* HoCuSi (holmium copper silicide) (space group P6₃/mmc), (10-12) surface plane, terminated by CuSi over 2 Ho: r2SCAN meta-GGA work function Φ 3.3 eV
* LaRhIrGe₂ (lanthanum rhodium iridium germanide) (space group P4/nmm), (101) surface plane, terminated by RhGe over IrGe: r2SCAN meta-GGA work function Φ 4.8 eV
* Y-Ni-Bi compound Y₅Ni₂Bi (space group I4/mcm), (110) surface plane, terminated by Y₂Bi₂ over 2 Y: r2SCAN meta-GGA work function Φ 3.2 eV
* 211 MAX phase Ta₂AlC(10-11) surface, terminated by C over Al: r2SCAN meta-GGA work function Φ 4.5 eV